Relaxed structures from a DFT study of Co substituting for Ru at the coincidence interface of RuAl(110) with Si-terminated 3C-SiC(111)

They can include metastable forms and reference structures, such as a clean host or a free molecule. Learned potentials proposed many of the starting structures, and made any amorphous part.

A periodic cell (Al78C80CoRu77Si80, net moment 0.9 μB), relaxed in r2SCAN with the first 66 atoms held:
316
Lattice="-8.9482 8.4365 0 -5.9655 -12.6547 0 -0.5415 -0.1772 22.9711" pbc="T T T"
Si -8.289 -10.577 20.204
Si -5.266 -9.76 20.234
Si -10.53 -8.459 20.198
Si -4.512 -6.818 20.2
Si -12.781 -6.377 20.186
Si -9.772 -5.571 20.23
Si -6.78 -4.674 20.187
Si -14.988 -4.277 20.176
Si -3.815 -3.89 20.176
Si -11.979 -3.455 20.225
Si -9.026 -2.583 20.207
Si -6.049 -1.75 20.206
Si -3.044 -0.958 20.249
Si -11.249 -0.465 20.199
Si -8.294 0.38 20.213
Si -5.274 1.254 20.211
Si -10.504 2.497 20.154
Si -7.533 3.328 20.23
Si -9.776 5.386 20.202
Si -7.515 -7.658 20.253
C -7.003 -9.369 20.807
C -9.242 -7.257 20.842
C -3.278 -5.556 20.793
C -11.516 -5.171 20.834
C -8.513 -4.281 20.769
C -5.529 -3.414 20.829
C -2.553 -2.675 20.818
C -10.742 -2.168 20.755
C -12.961 -0.067 20.777
C -10.011 0.809 20.804
C -7.011 1.589 20.839
C -9.258 3.713 20.79
C -6.299 4.602 20.774
C -8.579 6.693 20.828
C -6.235 -6.356 20.936
C -13.73 -3.068 20.883
C -7.768 -1.312 20.882
C -4.812 -0.457 20.858
C -1.851 0.372 20.894
C -4.04 2.533 20.858
Ru -6.372 -0.106 22.499
Ru -6.388 -4.475 22.636
Ru -15.377 -4.432 22.608
Ru -3.488 -0.151 22.619
Ru -9.481 -8.559 22.699
Ru -6.478 -8.618 22.744
Ru -3.326 -4.41 22.695
Ru -9.369 -4.341 22.678
Ru -9.439 -0.077 22.74
Al -11.008 1.851 22.734
Al -10.937 -6.439 22.801
Ru -12.351 -4.352 22.76
Al -4.968 -2.362 22.795
Al -2.024 -2.256 22.817
Al -10.909 -2.214 22.808
Al -7.884 -2.237 22.832
Al -7.847 1.945 22.787
Ru -6.439 4.141 22.818
Al -7.944 6.161 22.79
Al -7.885 -10.7 22.891
Al -7.975 -6.51 22.857
Al -4.991 -6.472 22.894
Al -13.923 -2.303 22.874
Ru -12.575 -0.149 22.872
Al -4.851 2.02 22.853
Ru -9.382 3.953 22.886
Al -7.367 -4.178 1.831
Al -4.387 -4.199 1.838
Ru -5.877 -2.08 1.838
Ru -8.897 2.188 1.823
Ru -8.883 6.327 1.837
Ru -5.903 -10.54 1.911
Al -10.32 -8.405 1.905
Al -7.412 -8.404 1.864
Ru -11.858 -6.296 1.899
Ru -8.897 -6.264 1.889
Ru -5.916 -6.296 1.929
Al -13.358 -4.196 1.902
Al -10.402 -4.163 1.911
Ru -11.87 -2.052 1.889
Ru -8.867 -2.079 1.86
Ru -2.931 -2.056 1.865
Al -10.327 0.026 1.905
Al -7.372 0.034 1.861
Al -4.418 0.025 1.853
Al -1.394 0.007 1.89
Ru -11.863 2.111 1.904
Ru -5.876 2.134 1.857
Ru -2.893 2.103 1.907
Al -4.474 -8.413 1.985
Al -10.45 4.262 1.955
Al -7.348 4.255 1.99
Al -7.367 -10.527 4.037
Ru -8.863 -8.412 3.988
Ru -5.919 -8.407 4.021
Al -10.369 -6.292 4.01
Al -7.397 -6.286 4.011
Al -4.401 -6.297 4.035
Ru -14.842 -4.199 4.001
Ru -11.876 -4.186 4.001
Ru -8.873 -4.172 3.969
Ru -5.885 -4.174 3.962
Ru -2.939 -4.182 4.006
Al -13.356 -2.071 4.035
Al -10.377 -2.065 3.994
Al -7.379 -2.065 3.985
Al -4.392 -2.068 4.006
Al -1.422 -2.081 4.005
Ru -11.856 0.044 4.016
Ru -8.872 0.05 3.979
Ru -5.891 0.033 3.962
Ru -2.902 0.025 3.992
Al -10.365 2.149 4.015
Al -7.405 2.148 3.984
Al -4.399 2.135 4.01
Ru -5.876 4.246 4
Ru -8.896 4.251 4.003
Al -7.403 6.35 3.999
Al -10.362 -8.404 6.08
Al -7.38 -8.408 6.103
Al -4.4 -8.388 6.109
Ru -11.881 -6.282 6.105
Ru -8.863 -6.287 6.103
Ru -5.899 -6.284 6.136
Al -13.371 -4.173 6.114
Al -10.367 -4.177 6.059
Al -7.386 -4.17 6.052
Al -4.398 -4.179 6.113
Ru -11.857 -2.056 6.144
Ru -8.895 -2.06 6.094
Ru -5.881 -2.078 6.101
Al -7.386 0.04 6.078
Al -4.389 0.027 6.077
Al -1.406 0.029 6.125
Al -10.372 0.054 6.107
Ru -5.911 2.142 6.093
Ru -2.896 2.122 6.118
Ru -8.886 2.163 6.147
Al -10.377 4.26 6.119
Al -7.395 4.255 6.071
Ru -5.884 -10.507 6.166
Ru -2.89 -2.076 6.158
Ru -11.853 2.167 6.151
Ru -8.88 6.358 6.156
Ru -8.887 -4.179 8.136
Al -7.405 -2.065 8.13
Al -4.43 2.143 8.127
Ru -8.865 -8.416 8.166
Ru -5.889 -8.358 8.239
Al -10.353 -6.295 8.152
Ru -11.839 -4.169 8.176
Ru -5.928 -4.221 8.19
Al -4.381 -2.108 8.24
Al -10.381 -2.026 8.248
Ru -5.858 0.016 8.156
Ru -8.874 0.072 8.2
Al -7.359 2.149 8.248
Ru -8.858 4.28 8.241
Ru -5.924 4.281 8.158
Al -7.358 -10.517 8.254
Al -7.415 -6.306 8.27
Al -4.407 -6.27 8.287
Ru -14.84 -4.181 8.277
Ru -2.894 -4.169 8.277
Al -1.403 -2.068 8.35
Al -13.324 -2.042 8.272
Ru -2.909 -0.002 8.255
Ru -11.875 0.105 8.251
Al -10.356 2.168 8.322
Al -7.395 6.4 8.292
Al -10.389 -8.407 10.104
Al -7.409 -8.485 10.184
Al -7.509 -4.19 10.18
Al -4.513 -4.189 10.156
Al -13.245 -4.1 10.194
Al -10.306 -4.058 10.195
Al -10.392 0.09 10.235
Al -7.274 0.067 10.186
Al -10.251 4.221 10.229
Al -7.342 4.28 10.21
Co -5.828 -10.471 10.333
Al -4.435 -8.406 10.271
Ru -5.977 -2.095 10.254
Ru -8.824 -2.029 10.304
Al -4.431 -0.097 10.28
Al -1.456 0.087 10.273
Ru -5.724 2.117 10.343
Ru -2.931 2.122 10.322
Ru -11.804 -6.289 10.352
Ru -9.044 -6.278 10.364
Ru -11.85 -2.036 10.454
Ru -8.765 2.093 10.536
Ru -11.964 2.236 10.649
Ru -6.08 -6.295 10.824
Ru -8.814 6.599 10.818
Ru -2.891 -2.299 10.86
Si -5.367 -9.779 12.544
Si -10.404 2.395 12.531
Si -8.312 -10.55 12.603
Si -7.592 -7.592 12.645
Si -4.512 -6.838 12.607
Si -12.737 -6.402 12.559
Si -9.755 -5.519 12.572
Si -3.858 -3.792 12.65
Si -12.008 -3.308 12.607
Si -9.048 -2.548 12.625
Si -6.078 -1.664 12.575
Si -11.326 -0.595 12.632
Si -5.363 1.318 12.627
Si -7.619 3.234 12.612
Si -10.577 -8.519 12.664
Si -6.793 -4.638 12.677
Si -15.019 -4.258 12.663
Si -3.133 -0.787 12.707
Si -8.34 0.469 12.655
Si -9.82 5.418 12.672
C -3.284 -5.519 13.133
C -6.29 -6.361 13.202
C -11.518 -5.073 13.19
C -2.595 -2.531 13.219
C -8.525 6.681 13.199
C -7.07 -9.291 13.268
C -9.322 -7.223 13.276
C -8.53 -4.25 13.284
C -5.561 -3.379 13.288
C -13.776 -3.007 13.275
C -7.8 -1.26 13.271
C -4.851 -0.397 13.292
C -13.05 -0.089 13.267
C -1.829 0.408 13.291
C -10.085 0.731 13.305
C -4.069 2.495 13.35
C -9.324 3.746 13.299
C -6.352 4.559 13.253
C -10.742 -2.184 13.4
C -7.069 1.639 13.387
Si -3.303 -5.547 15.104
Si -11.523 -5.1 15.119
Si -8.542 6.688 15.147
Si -7.061 -9.306 15.16
Si -9.296 -7.218 15.172
Si -6.291 -6.377 15.152
Si -8.539 -4.254 15.167
Si -5.564 -3.4 15.167
Si -13.772 -2.995 15.159
Si -2.602 -2.556 15.164
Si -10.767 -2.165 15.226
Si -7.802 -1.286 15.167
Si -4.834 -0.426 15.178
Si -13.031 -0.067 15.154
Si -1.834 0.399 15.181
Si -10.05 0.768 15.175
Si -7.058 1.648 15.221
Si -4.066 2.498 15.21
Si -9.307 3.743 15.17
Si -6.322 4.581 15.151
C -5.04 -5.114 15.734
C -11.047 4.177 15.75
C -6.552 -11.002 15.793
C -8.778 -8.894 15.823
C -5.804 -8.061 15.789
C -11.038 -6.794 15.765
C -8.027 -5.958 15.773
C -13.269 -4.7 15.755
C -10.272 -3.868 15.816
C -7.289 -2.99 15.793
C -4.318 -2.134 15.784
C -12.52 -1.749 15.804
C -1.332 -1.316 15.764
C -9.523 -0.898 15.829
C -6.552 -0.042 15.835
C -3.561 0.799 15.824
C -11.786 1.21 15.764
C -8.809 2.054 15.802
C -5.805 2.912 15.822
C -8.054 5.004 15.779
Si -6.547 -11.002 17.683
Si -8.778 -8.89 17.708
Si -5.794 -8.069 17.695
Si -11.031 -6.797 17.67
Si -8.027 -5.962 17.684
Si -5.045 -5.121 17.651
Si -13.261 -4.693 17.663
Si -10.272 -3.859 17.703
Si -7.288 -2.995 17.681
Si -4.313 -2.153 17.685
Si -12.508 -1.743 17.691
Si -1.331 -1.325 17.682
Si -9.523 -0.891 17.695
Si -6.547 -0.038 17.71
Si -3.56 0.8 17.707
Si -11.772 1.206 17.663
Si -8.787 2.053 17.684
Si -5.798 2.919 17.695
Si -11.036 4.165 17.659
Si -8.045 4.999 17.679
C -8.277 -10.596 18.322
C -5.287 -9.771 18.32
C -10.516 -8.475 18.301
C -7.511 -7.635 18.339
C -4.551 -6.8 18.299
C -12.776 -6.381 18.29
C -9.769 -5.555 18.318
C -6.772 -4.699 18.286
C -15.006 -4.268 18.289
C -3.816 -3.85 18.276
C -12.017 -3.446 18.311
C -9.01 -2.586 18.314
C -6.039 -1.734 18.321
C -3.065 -0.902 18.337
C -11.258 -0.476 18.289
C -8.279 0.367 18.324
C -5.287 1.228 18.327
C -10.527 2.471 18.271
C -7.534 3.306 18.314
C -9.78 5.418 18.289

A slab (Al78C80CoRu77Si80, net moment 13.1 μB), relaxed in r2SCAN with the first 66 atoms held:
316
Lattice="-8.9482 8.4365 0 -5.9655 -12.6547 0 0 0 33.66" pbc="T T F"
Si -3.815 -3.89 14.043
Si -0.074 -0.059 14.044
Si -10.504 2.497 14.022
Si -5.266 -9.76 14.102
Si -7.515 -7.658 14.121
Si -4.512 -6.818 14.068
Si -9.772 -5.571 14.098
Si -6.78 -4.674 14.054
Si -11.979 -3.455 14.092
Si -9.026 -2.583 14.074
Si -6.049 -1.75 14.074
Si -3.044 -0.958 14.117
Si -11.249 -0.465 14.066
Si -8.294 0.38 14.081
Si -5.274 1.254 14.079
Si -2.323 2.077 14.072
Si -7.533 3.328 14.097
Si -4.564 4.195 14.066
Si -9.776 5.386 14.07
Si -6.815 6.277 14.053
C -4.012 -8.504 14.644
C -8.513 -4.281 14.636
C -10.742 -2.168 14.622
C -6.299 4.602 14.642
C -7.003 -9.369 14.675
C -9.242 -7.257 14.709
C -3.278 -5.556 14.661
C -11.516 -5.171 14.701
C -5.529 -3.414 14.696
C -2.553 -2.675 14.686
C -7.768 -1.312 14.749
C -4.812 -0.457 14.726
C -10.011 0.809 14.672
C -7.011 1.589 14.706
C -4.04 2.533 14.726
C -9.258 3.713 14.658
C -8.579 6.693 14.696
C -6.235 -6.356 14.803
C -13.73 -3.068 14.751
C -1.851 0.372 14.762
Ru -6.372 -0.106 16.366
Ru -6.388 -4.475 16.504
Ru -9.369 -4.341 16.546
Ru -3.488 -0.151 16.487
Ru -0.463 -0.214 16.475
Ru -9.481 -8.559 16.567
Ru -6.478 -8.618 16.611
Ru -12.351 -4.352 16.628
Ru -3.326 -4.41 16.563
Ru -9.439 -0.077 16.608
Al -11.008 1.851 16.601
Al -7.975 -6.51 16.725
Al -10.937 -6.439 16.668
Al -4.968 -2.362 16.663
Al -13.923 -2.303 16.742
Al -2.024 -2.256 16.685
Al -10.909 -2.214 16.676
Al -7.884 -2.237 16.699
Ru -12.575 -0.149 16.739
Al -7.847 1.945 16.654
Al -4.851 2.02 16.721
Ru -6.439 4.141 16.685
Al -7.944 6.161 16.658
Al -7.885 -10.7 16.758
Al -4.991 -6.472 16.762
Ru -9.382 3.953 16.754
Si -5.338 -9.701 6.505
Si -7.564 -7.611 6.519
Si -4.591 -6.765 6.511
Si -9.779 -5.51 6.52
Si -6.808 -4.666 6.521
Si -3.834 -3.812 6.505
Si -9.023 -2.555 6.514
Si -6.063 -1.706 6.511
Si -3.094 -0.865 6.514
Si -11.295 -0.419 6.507
Si -0.131 -0.042 6.513
Si -8.303 0.4 6.506
Si -5.321 1.243 6.514
Si -2.344 2.082 6.516
Si -10.543 2.509 6.501
Si -7.565 3.346 6.508
Si -4.574 4.193 6.52
Si -9.81 5.456 6.513
Si -6.838 6.286 6.514
Si -12.04 -3.394 6.851
C -7.062 -9.308 7.13
C -4.079 -8.464 7.121
C -9.297 -7.197 7.138
C -6.317 -6.358 7.139
C -3.332 -5.513 7.109
C -11.534 -5.098 7.105
C -8.546 -4.247 7.134
C -5.566 -3.402 7.125
C -13.781 -2.98 7.093
C -2.586 -2.558 7.128
C -10.78 -2.133 7.096
C -7.798 -1.291 7.132
C -4.82 -0.448 7.136
C -1.842 0.392 7.14
C -10.038 0.814 7.123
C -7.056 1.657 7.126
C -4.071 2.503 7.135
C -9.296 3.766 7.12
C -6.311 4.609 7.123
C -8.556 6.716 7.133
Si -7.054 -9.307 9.033
Si -4.072 -8.467 9.028
Si -9.287 -7.205 9.039
Si -6.307 -6.364 9.038
Si -3.326 -5.519 9.012
Si -8.535 -4.254 9.041
Si -5.557 -3.409 9.026
Si -2.583 -2.567 9.027
Si -7.787 -1.297 9.032
Si -4.815 -0.454 9.035
Si -1.84 0.384 9.039
Si -10.035 0.814 9.023
Si -7.051 1.654 9.026
Si -4.067 2.498 9.037
Si -9.293 3.757 9.021
Si -6.312 4.6 9.026
Si -8.555 6.705 9.037
Si -11.528 -5.101 9.067
Si -13.776 -2.983 9.06
Si -10.773 -2.138 9.063
C -6.555 -11.005 9.649
C -11.028 -6.79 9.647
C -5.056 -5.104 9.639
C -13.27 -4.681 9.648
C -2.078 -4.262 9.636
C -12.514 -1.73 9.646
C -9.524 -0.882 9.638
C -11.771 1.224 9.634
C -8.784 2.065 9.641
C -5.801 2.912 9.646
C -8.043 5.014 9.647
C -8.781 -8.895 9.661
C -5.802 -8.059 9.658
C -8.041 -5.947 9.662
C -10.274 -3.838 9.66
C -7.288 -2.992 9.652
C -4.313 -2.146 9.654
C -1.337 -1.307 9.659
C -6.545 -0.036 9.657
C -3.565 0.803 9.664
Si -5.049 -5.112 11.533
Si -2.075 -4.268 11.533
Si -9.524 -0.885 11.546
Si -11.764 1.212 11.535
Si -8.776 2.058 11.541
Si -5.797 2.916 11.546
Si -8.044 5.001 11.55
Si -6.545 -11.003 11.556
Si -8.778 -8.89 11.566
Si -5.79 -8.066 11.565
Si -11.029 -6.793 11.555
Si -8.032 -5.955 11.564
Si -13.264 -4.684 11.553
Si -10.27 -3.842 11.575
Si -7.284 -2.996 11.551
Si -4.31 -2.156 11.552
Si -12.502 -1.734 11.561
Si -1.335 -1.32 11.559
Si -6.543 -0.034 11.559
Si -3.561 0.801 11.565
C -3.81 -3.849 12.146
C -11.251 -0.473 12.144
C -10.515 2.471 12.134
C -5.283 -9.77 12.176
C -7.514 -7.635 12.196
C -4.548 -6.798 12.164
C -9.774 -5.544 12.182
C -6.776 -4.695 12.159
C -12.014 -3.436 12.172
C -9.008 -2.576 12.166
C -6.039 -1.73 12.176
C -3.068 -0.897 12.201
C -0.092 -0.045 12.161
C -8.276 0.367 12.167
C -5.287 1.23 12.178
C -2.312 2.06 12.175
C -7.527 3.307 12.17
C -4.55 4.178 12.154
C -9.775 5.423 12.16
C -6.809 6.278 12.154
Ru -6.447 -10.723 18.743
Al -7.956 -8.584 18.706
Ru -12.398 -6.478 18.741
Ru -3.459 -6.506 18.741
Ru -9.441 -6.446 18.729
Al -13.896 -4.378 18.742
Al -7.913 -4.36 18.678
Al -4.937 -4.38 18.68
Ru -9.409 -2.261 18.696
Ru -6.423 -2.259 18.671
Ru -12.41 -2.236 18.727
Ru -3.475 -2.239 18.698
Al -10.872 -0.156 18.744
Al -4.963 -0.154 18.696
Al -1.943 -0.174 18.729
Al -7.914 -0.147 18.703
Ru -3.437 1.927 18.743
Ru -9.437 2 18.668
Ru -6.419 1.953 18.695
Al -4.901 4.068 18.748
Ru -9.422 6.147 18.677
Al -5.023 -8.595 18.826
Ru -6.464 -6.478 18.765
Al -10.94 -4.346 18.759
Al -10.988 4.078 18.792
Al -7.885 4.072 18.831
Ru -9.409 -8.59 20.84
Ru -9.416 -4.358 20.834
Ru -6.44 -4.36 20.812
Ru -3.486 -4.37 20.842
Al -13.902 -2.26 20.848
Al -10.909 -2.255 20.831
Al -7.923 -2.254 20.815
Al -4.957 -2.256 20.825
Al -1.97 -2.267 20.82
Ru -3.459 -0.162 20.834
Ru -0.471 -0.168 20.834
Ru -9.412 -0.141 20.825
Ru -6.439 -0.149 20.814
Al -10.909 1.961 20.833
Al -7.936 1.963 20.814
Al -4.942 1.951 20.843
Ru -9.432 4.065 20.849
Al -7.931 6.165 20.833
Al -7.927 -10.717 20.859
Ru -6.474 -8.596 20.871
Al -10.911 -6.475 20.851
Al -7.947 -6.469 20.853
Al -4.958 -6.487 20.855
Ru -12.411 -4.374 20.852
Ru -12.402 -0.148 20.854
Ru -6.416 4.059 20.86
Al -10.908 -4.367 22.946
Al -7.925 -4.37 22.939
Al -4.964 -4.375 22.947
Ru -9.418 -2.259 22.946
Ru -6.442 -2.259 22.946
Ru -3.461 -2.265 22.948
Al -10.91 -0.151 22.942
Al -4.95 -0.151 22.939
Al -1.967 -0.154 22.943
Al -7.927 -0.15 22.936
Ru -9.421 1.957 22.949
Ru -6.441 1.957 22.949
Al -10.923 4.062 22.945
Al -7.931 4.066 22.945
Ru -9.428 6.171 22.949
Ru -6.439 -10.69 22.972
Al -7.934 -8.591 22.977
Al -4.961 -8.589 22.956
Ru -12.408 -6.478 22.959
Ru -9.421 -6.477 22.963
Ru -6.447 -6.493 22.968
Ru -3.462 -6.482 22.957
Al -13.904 -4.372 22.952
Ru -12.409 -2.26 22.954
Ru -3.454 1.957 22.96
Al -4.936 4.068 22.958
Ru -9.406 -8.588 25.05
Co -6.44 -8.59 25.04
Ru -12.406 -4.367 25.042
Ru -9.419 -4.372 25.042
Ru -6.442 -4.381 25.044
Ru -3.46 -4.374 25.04
Ru -12.426 -0.153 25.036
Ru -9.42 -0.156 25.037
Ru -6.44 -0.153 25.04
Ru -3.459 -0.152 25.042
Ru -0.479 -0.143 25.045
Ru -9.425 4.064 25.042
Ru -6.445 4.069 25.043
Al -7.923 -10.682 25.058
Al -10.914 -6.48 25.061
Al -7.922 -6.495 25.06
Al -4.963 -6.496 25.053
Al -10.912 -2.261 25.051
Al -7.926 -2.265 25.052
Al -4.953 -2.265 25.051
Al -1.968 -2.26 25.053
Al -13.908 -2.247 25.057
Al -10.915 1.952 25.052
Al -7.931 1.956 25.052
Al -4.95 1.96 25.055
Al -7.939 6.179 25.057
Ru -6.441 -10.671 27.132
Al -7.918 -8.588 27.103
Al -4.96 -8.591 27.096
Ru -9.423 -6.483 27.148
Ru -6.438 -6.506 27.131
Ru -3.459 -6.487 27.139
Al -13.903 -4.363 27.125
Al -10.914 -4.372 27.127
Al -7.927 -4.38 27.129
Al -4.952 -4.379 27.125
Ru -12.405 -2.26 27.14
Ru -9.417 -2.266 27.148
Ru -3.461 -2.261 27.146
Al -10.914 -0.157 27.116
Al -7.933 -0.155 27.123
Al -4.948 -0.148 27.127
Al -1.966 -0.145 27.128
Ru -9.423 1.957 27.146
Ru -3.457 1.962 27.146
Al -10.92 4.063 27.125
Al -7.935 4.066 27.125
Al -4.953 4.067 27.127
Ru -12.414 -6.477 27.151
Ru -6.438 -2.261 27.152
Ru -6.445 1.954 27.15
Ru -9.429 6.174 27.152
